First-principles data

Within HSE06 ΔSCF on r2SCAN+rVV10 geometries, an N atom (in C3H8HfN; bonded to 2 C and Hf) of the adsorbed product of the step O-H* + (O)2Hf(NEtMe)2* → (O)3Hf(NEtMe)* + HNEtMe (earlier: Hf(NEtMe)4 binds at O-H and loses NEtMe as HNEtMe, then the grafted group loses NEtMe as HNEtMe to another O-H) on hydroxylated (-111) surface of monoclinic HfO2 with 2.3 terminal and 2.3 bridging OH groups per nm² (adsorbate coverage of 0.76 per nm²) (remark: not checked against measurements; the product may have lower forms) is found to have a change in N 1s binding energy from its value for N bonded to 2 C and one Hf in tetrakis(ethylmethylamido)hafnium(IV) vapour of 0.10 eV. Al substituting for B adjacent to a B-on-N antisite defect (AlB–BN) in h-BN (at the measured lattice, charge 0, atom: N with 2 B at 1.42 to 1.43 Å and 1 Al at 1.80 Å, 1.8 Å from the defect) was studied in PBEsol ΔSCF on r2SCAN geometries (remark: such values missed their lab check), where its change in nitrogen 1s binding energy from its perfect-crystal value equals -1.09 eV. An N atom (bonded to 1 H at 1.01 Å and 2 Si at 1.69 to 1.73 Å; 3.2 Å from the defect's centre; 5.0 Å into the amorphous Si3N4 from the other interface) at an N vacancy (charge 0; spin moment 1 μB; 4.2 Å into the amorphous Si3N4 from the interface) in a stack of Si3N4 on (111) silicon was studied in HSE06 ΔSCF (remark: atoms' shifts narrowly missed their lab check; one small model of the interface; the mean of any spin-split line; atoms move off their sites), where its change in the same atom's N 1s binding energy on introducing the defect equals -2.04 eV. Within PBEsol ΔSCF on r2SCAN+rVV10 geometries, an N atom (in C4H13N2Si; bonded to 2 C and Si) of the adsorbed product of the step O-H* + SiH(NMe2)3 → O-SiH(NMe2)2* + HNMe2 on hydroxylated (0001) surface of α-Al2O3 with OH coverages of 5.1 nm⁻² (terminal) and 5.1 nm⁻² (bridging) (adsorbate coverage of 0.73 per nm²) (remark: not checked against measurements; the product may have lower forms) is found to have an E_B(N 1s) − E_B(N 1s, N bonded to 2 C and Si in gas-phase SiH(NMe2)3) of 0.08 eV. An N atom (bonded to 2 C and Hf, and to Al of the surface; one of 2 alike) of intact adsorbed Hf(NEtMe)4 on pristine Al(111) (adsorbate coverage of 0.69 per nm²) was studied in PBEsol ΔSCF on r2SCAN+rVV10 geometries (remark: not checked against measurements), where its core-level N 1s binding-energy shift (relative to N bonded to 2 C and Hf in gaseous Hf(NEtMe)4, after adding the adsorbate-free surface's work function) equals 0.02 eV. Within HSE06 ΔSCF, an N atom (bonded to 4 Si at 1.79 to 1.93 Å; 4.4 Å from the defect's centre; 0.6 Å into the amorphous Si2N2O from the interface) at an N vacancy (charge +1; 3.2 Å into the amorphous Si2N2O from the interface) in a stack of Si2N2O on (001) silicon (remark: atoms' shifts narrowly missed their lab check; one small model of the interface) is found to have a change in the same atom's N 1s binding energy on introducing the defect of 1.78 eV. Within PBEsol ΔSCF on r2SCAN+rVV10 geometries, an N atom (bonded to 2 C and Ta, and to W of the surface; one of 3 alike) of intact adsorbed Ta(NMe2)5 on pristine W(110) (adsorbate coverage of 0.88 per nm²) (remark: not checked against measurements; partly dissociated, with a bond stretched by over 18%; at best metastable, as a reacted form is lower) is found to have a core-level N 1s binding-energy shift (relative to N bonded to 2 C and Ta in gaseous Ta(NMe2)5, a mean over 5 such atoms, after adding the adsorbate-free surface's work function) of 0.56 eV. Within r2SCAN ΔSCF on r2SCAN+rVV10 geometries, an N atom (bonded to C and W) of intact adsorbed W(NtBu)2(NMe2)2 on clean MgO(100) surface (adsorbate coverage of 0.57 per nm²) (remark: not checked against measurements; less sure, as electrons probably drifted into a level that the hole pulls down) is found to have a core-level N 1s binding-energy shift (relative to N bonded to C and W in gaseous W(NtBu)2(NMe2)2) of -0.48 eV and a final-state (screening) part of the N 1s shift (relative to N bonded to C and W in gaseous W(NtBu)2(NMe2)2) of -0.79 eV. An N atom (bonded to P and 3 In of the surface) of reacted NF3 (split into N (on In and P), 2 × F (on P) and F (on In)) on bare InP(110) (coverage 0.68 per nm²) was studied in PBEsol ΔSCF on r2SCAN+rVV10 geometries (remark: not checked against measurements; other products may be lower), where its N 1s XPS peak shift in binding energy, referenced to N with 3 bonded F neighbours in NF3 vapour equals -11.92 eV. An N atom (bonded to 2 C and Si) of intact adsorbed (di-sec-butylamino)silane on pristine Cu(111) (adsorbate coverage of 1.14 per nm²) was studied in PBEsol ΔSCF on r2SCAN+rVV10 geometries (remark: not checked against measurements), where its core-level N 1s binding-energy shift (relative to N bonded to 2 C and Si in gaseous SiH3(NsBu2), after adding the adsorbate-free surface's work function) equals -0.57 eV. Within HSE06 ΔSCF, an N atom (bonded to 3 Si at 1.72 to 1.79 Å; 4.8 Å from the defect's centre; 5.3 Å into the amorphous Si3N4 from the interface at the N face (000-1) of GaN) at an N vacancy (charge +1; 5.1 Å into the amorphous Si3N4 from the interface at the Ga face (0001) of GaN) in a stack of Si3N4/GaN system (polar GaN orientations) (remark: atoms' shifts narrowly missed their lab check; one small model of the interface; includes a wider rearrangement of the stack; atoms move off their sites; a lower structure may be missing; includes this model's interface dipole) is found to have a N 1s CLS vs. the mean BE in the defect-free GaN interior of 0.22 eV. An N atom (bonded to 2 C and Hf, and to Si of the surface; one of 3 alike) of intact adsorbed Hf(NEtMe)4 on adsorbate-free β-Si3N4(0001) (adsorbate coverage of 0.67 per nm²) was studied in PBEsol ΔSCF on r2SCAN+rVV10 geometries (remark: not checked against measurements; the surface is metastable, as it has a lower form; partly dissociated, with a bond stretched by over 18%), where its change in N 1s binding energy from its value for N bonded to 2 C and one Hf in tetrakis(ethylmethylamido)hafnium(IV) vapour equals 1.75 eV. Within r2SCAN ΔSCF on HSE06 geometries, an N atom (bonded to 1 N at 1.52 Å, 2 Si at 1.90 to 1.92 Å and 1 Ga at 2.13 Å; 0.0 Å from the defect's centre; 1.4 Å into the amorphous Si3N4 from the interface at the metal face (0001) of Al0.25Ga0.75N) at an N dangling bond (backed by two Si and one Ga) (charge +1; 1.4 Å into the amorphous Si3N4 from the interface at the metal face (0001) of Al0.25Ga0.75N) in a stack of Si3N4 on the polar faces of Al0.25Ga0.75N (remark: atoms' shifts narrowly missed their lab check; one small model of the interface; includes this model's interface dipole) is found to have a N 1s CLS vs. the mean BE in the defect-free Al0.25Ga0.75N interior of 2.67 eV. An N atom (in C2H6N; bonded to 2 C, and to 2 Ni of the surface) of the adsorbed product of the step Ti(NMe2)4 → Ti(NMe2)3* + NMe2* on pristine Ni(111) (adsorbate coverage of 1.20 per nm²) was studied in PBEsol ΔSCF on r2SCAN+rVV10 geometries (remark: not checked against measurements; the product may have lower forms), where its N 1s binding energy shift with respect to N bound to 2 C and one Ti in gas-phase TDMAT (work function of the adsorbate-free surface added) equals 0.66 eV. An N atom (in C9H24HfN3; bonded to 2 C and Hf, and to Al of the surface; one of 2 alike) of reacted Hf(NEtMe)4 (split into C9H24HfN3 (on Al and N) and C3H8N (on Al)) on bare AlN(10-10) (coverage 0.59 per nm²) was studied in r2SCAN ΔSCF on r2SCAN+rVV10 geometries (remark: not checked against measurements; other products may be lower), where its change in N 1s binding energy from its value for N bonded to 2 C and one Hf in tetrakis(ethylmethylamido)hafnium(IV) vapour equals 0.79 eV, its initial-state contribution to the N 1s core-level shift relative to N bonded to 2 C and Hf in gas-phase Hf(NEtMe)4 equals 1.73 eV and its N 1s final-state shift vs. N bonded to 2 C and Hf in TEMAHf vapor equals -0.94 eV. An N atom (bonded to 3 Ti at 2.13 to 2.16 Å and 2 Zr at 2.17 to 2.28 Å; 2.9 Å from the defect's centre; 1.3 Å outside the electrode's outer plane that the polarization points towards) at F on O's site (1.1 Å outside the electrode's outer plane that the polarization points towards) in a stack of orthorhombic Hf0.5Zr0.5O2 between TiN(111) electrodes was studied in LAK ΔSCF on r2SCAN geometries (remark: atoms' shifts narrowly missed their lab check; one small model of the interface; includes a wider rearrangement of the stack; atoms move off their sites; the stack's own moments are left out), where its change in the same atom's N 1s binding energy on introducing the defect equals -0.61 eV. Within HSE06 ΔSCF on r2SCAN+rVV10 geometries, an N atom (in a molecule with no bond to the surface; bonded to 2 C and Zr; one of 3 alike) of intact adsorbed ZrCp(NMe2)3 on amorphous SiO2 surface with Si-CH3 species at an areal density of 4.1 nm⁻² (adsorbate coverage of 0.69 per nm²) (remark: not checked against measurements; one small patch, and a learned potential made the glass) is found to have a N 1s BE shift relative to the average over 3 N atoms with 2 C and one Zr neighbor in free ZrCp(NMe2)3 molecules of -0.73 eV. Interstitial N next to interstitial N in 4H-SiC (P63mc) (4H polytype, charge -2, on the C site with 4 Si at 1.88 to 1.90 Å, atom: N with 1 C at 1.44 Å and 3 Si at 1.81 to 1.85 Å, part of the defect) was studied in HSE06 ΔSCF on r2SCAN geometries (remark: such values missed their lab check), where its N 1s core-level binding energy shift relative to substitutional N on the C site in charge state +1 equals -4.36 eV. Within r2SCAN ΔSCF on r2SCAN+rVV10 geometries, an N atom (in a molecule with no bond to the surface; bonded to 2 C and Si) of intact adsorbed trimethyl(pyrrolidino)silane on Ru(0001) surface with a monolayer of hydrogen adsorbed at fcc hollow sites (adsorbate coverage of 0.99 per nm²) (remark: not checked against measurements; the hole is probably overscreened in this small cell) is found to have a core-level N 1s binding-energy shift (relative to N bonded to 2 C and Si in gaseous SiMe3(NC4H8), after adding the adsorbate-free surface's work function) of -0.81 eV and a final-state (screening) part of the N 1s shift (relative to N bonded to 2 C and Si in gaseous SiMe3(NC4H8), after adding the adsorbate-free surface's work function) of -1.75 eV. Within r2SCAN ΔSCF on r2SCAN+rVV10 geometries, an N atom (in C2H7GaNO; bonded to 2 C and Ga, and to Zn of the surface) of the adsorbed product of the step O-Ga(NMe2)2* + H2O → O-Ga(NMe2)(OH)* + HNMe2 (earlier: Ga(NMe2)3 monomer binds at O-H and loses NMe2 as HNMe2) on (0001) face of wurtzite-structure ZnO after hydroxylation, carrying 5.6 OH bridges per nm² (adsorbate coverage of 0.92 per nm²) (remark: not checked against measurements; the slab has an unscreened polarization field; the product may have lower forms) is found to have a core-level N 1s binding-energy shift (relative to N bonded to 2 C and Ga in gaseous Ga(NMe2)3) of -1.80 eV, an initial-state part of the N 1s shift (relative to N bonded to 2 C and Ga in gaseous Ga(NMe2)3) of -0.61 eV and a final-state (screening) part of the N 1s shift (relative to N bonded to 2 C and Ga in gaseous Ga(NMe2)3) of -1.19 eV. Within PBEsol ΔSCF on r2SCAN+rVV10 geometries, an N atom (bonded to 2 C and Hf, and to Ta of the surface; one of 3 alike) of intact adsorbed HfCp(NMe2)3 on bare cubic TaN(100), distorted (coverage 0.65 per nm²) (remark: not checked against measurements; the thin slab distorts; the surface is metastable, as it has a lower form; the slab is probably too thin, so it may be 0.4 eV off; a bond of the surface opens) is found to have a core-level N 1s binding-energy shift (relative to N bonded to 2 C and Hf in gaseous HfCp(NMe2)3, a mean over 3 such atoms, after adding the adsorbate-free surface's work function) of -0.50 eV. P substituting for Si adjacent to P substituting for Si (PSi–PSi) in N2 O1 Si2 (Cmc21, orthorhombic) (charge -2, atom: N with 1 P at 1.53 Å and 1 Si at 1.65 Å, 1.5 Å from the defect) was studied in HSE06 ΔSCF on r2SCAN geometries (remark: such values missed their lab check), where its change in nitrogen 1s binding energy from its perfect-crystal value equals -2.57 eV. Within PBEsol ΔSCF on r2SCAN geometries, In on Ga's site next to Si on Ga's site in wurtzite GaN (P63mc) (charge +1, atom: N with 1 Si at 1.76 Å, 2 Ga at 1.99 to 2.00 Å and 1 In at 2.15 Å, 1.8 Å from the defect) (remark: such values missed their lab check) is found to have a change in nitrogen 1s binding energy from its perfect-crystal value of 0.68 eV. Within PBEsol ΔSCF on HSE06 geometries, an N atom (bonded to 1 N at 1.52 Å and 3 Ga at 2.02 to 2.10 Å; 1.6 Å from the defect's centre; 6.4 Å into the GaN from the interface at the N face (000-1) of GaN) at a Ga vacancy (charge +3; 6.1 Å into the GaN from the interface at the Ga face (0001) of GaN) in a stack of GaN(0001)–Al2O3 interface structure (remark: atoms' shifts narrowly missed their lab check; one small model of the interface; the glass has partly ordered; atoms move off their sites) is found to have a N 1s CLS vs. the mean BE in the defect-free GaN interior of 2.01 eV, a N 1s ΔBE (initial-state part, ref. mean BE inside GaN without the defect) of 2.21 eV and a N 1s core-level shift due to final-state screening, measured from the interior average of the GaN with the defect absent of -0.20 eV. An N atom (bonded to 4 Ga at 1.89 to 2.04 Å; 1.9 Å from the defect's centre; 1.5 Å into the GaN from the interface at the Ga face (0001) of GaN) at a Ga dangling bond (backed by three N) (charge +1; 1.2 Å into the GaN from the interface at the Ga face (0001) of GaN) in a stack of Al2SiO5 on GaN(0001) was studied in HSE06 ΔSCF (remark: atoms' shifts narrowly missed their lab check; one small model of the interface), where its change in the same atom's N 1s binding energy on introducing the defect equals 1.05 eV. Within PBEsol ΔSCF on r2SCAN+rVV10 geometries, an N atom (in C4H10N; bonded to 2 C, and to 2 Mo of the surface) of reacted Hf(NEt2)4 (split into C12H30HfN3 (on O) and C4H10N (on Mo)) on Mo(110), with half a layer of O in threefold hollows (2×1) (coverage 0.55 per nm²) (remark: not checked against measurements; other products may be lower) is found to have a core-level N 1s binding-energy shift (relative to N bonded to 2 C and Hf in gaseous Hf(NEt2)4, after adding the adsorbate-free surface's work function) of 0.68 eV. Within r2SCAN ΔSCF, N on O's site next to Y on Hf's site in HfZrO4 (Pc) (polar orthorhombic phase, Hf and Zr in alternate (001) planes, charge +2, on the O site with 2 Zr at 2.04 to 2.16 Å and 1 Hf at 2.13 Å, atom: N with 2 O at 1.46 to 1.48 Å and 2 Zr at 2.12 to 2.28 Å, part of the defect) (remark: such values missed their lab check) is found to have a N 1s core-level binding energy shift relative to substitutional N on the O site in charge state -1 of 6.23 eV, an initial-state N 1s binding-energy shift with respect to the N_O defect with charge -1 of 5.61 eV and a final-state component of the N 1s CLS (vs. N_O with q = -1) of 0.62 eV. Within HSE06 ΔSCF on r2SCAN+rVV10 geometries, an N atom (in C4H12N2Sn; bonded to 2 C and Sn) of the adsorbed product of the step O-H* + O-Sn(NMe2)3* → (O)2Sn(NMe2)2* + HNMe2 (earlier: Sn(NMe2)4 binds at O-H and loses NMe2 as HNMe2) on hydroxylated rutile SnO2(110) with terminal OH groups at 4.7 per nm² and bridging OH groups at 4.7 per nm² (adsorbate coverage of 0.78 per nm²) (remark: not checked against measurements; the product may have lower forms) is found to have a N 1s core-electron binding energy shift (ΔCEBE) relative to N attached to 2 C and one Sn in gaseous Sn(N(CH3)2)4 of 0.31 eV. An N atom (bonded to 4 Ga at 1.95 to 1.97 Å; 3.2 Å from the defect's centre; 3.5 Å into the GaN from the interface) at an N vacancy (charge 0; spin moment 1 μB; 4.4 Å into the GaN from the interface) in a stack of GaN(1-100)–SiO2 interface structure was studied in HSE06 ΔSCF (remark: atoms' shifts narrowly missed their lab check; one small model of the interface; the mean of any spin-split line), where its change in the same atom's N 1s binding energy on introducing the defect equals -0.19 eV. An N atom (in C6H18HfN3; bonded to 2 C and Hf; one of 3 alike) of the adsorbed product of the step Ge-H* + Hf(NMe2)4 → Ge-Hf(NMe2)3* + HNMe2 on H-terminated Ge(111) (one H per top-layer Ge atom) (adsorbate coverage of 0.80 per nm²) was studied in r2SCAN ΔSCF on r2SCAN+rVV10 geometries (remark: not checked against measurements; the product may have lower forms), where its N 1s binding energy shift relative to N bonded to 2 C and one Hf in gas-phase TDMAH equals 0.08 eV, its nitrogen 1s chemical shift (initial-state part, relative to nitrogen bonded to 2 C and Hf in TDMAH vapour) equals 1.42 eV and its screening component of ΔE_B(N 1s) vs. N bound to 2 C and Hf in TDMAH vapor equals -1.34 eV.